DFT results

Si3Ge4 [#12] / GFN1-xTB (tight binding) / direction-averaged hole mass mh (harmonic mean): 0.162 m_e